DFT results

ZrTeS [P-3m1], chemically disordered alloy | r2SCAN+rVV10 | formation energy from the elements -1.41 eV atom⁻¹